When the (321) CrGa₄ surface (Im3̄m, cubic) (no spin) is calculated with r²SCAN, the electron work function is 4.30 eV. We ran r2SCAN+rVV10 on CsCuHfTe₃ (P2₁/m, monoclinic) and found that its modulus of rigidity (G) is 15 GPa and its modulus of elasticity in tension is 38 GPa.